oxygen grain-boundary diffusion along the CSL Σ5 (310)[001] symmetric tilt boundary in face-centred cubic rhodium by r2SCAN (remark: this method missed its lab check) → E_segr vs the solute in its ground-state site in bulk Rh (<0 = bound) -1.34 eV